DFT results

According to rev-vdW-DF2//r²SCAN+rVV10, SiH₃(NiPr₂) on fluorinated cubic bixbyite In₂O₃(111) with F_br at 3.4 nm⁻² (coverage 0.56 per nm², reacted: its Si on 2 O, rearranged, and in the adsorbate 1 Si-H bond opened and 1 N-H bond formed, and in the surface 1 In-F and 1 In-O bonds opened) (remark: not checked against measurements; electrons probably enter the slab's conduction band, so it's sensitive to the cell and method; other products may be lower) has a reactive adsorption energy relative to the gas-phase molecule (negative = exothermic) of -2.55 eV.
According to RPBE-D3//r²SCAN+rVV10, C2H4 adsorbed on Ge(100)-(2×1), with one H on each dimer atom (coverage 0.78 per nm², reacted: C2H5 (with H from the surface, on Ge)) (remark: not checked against measurements; other products may be lower) has a reactive adsorption energy relative to the gas-phase molecule (negative = exothermic) of -1.36 eV.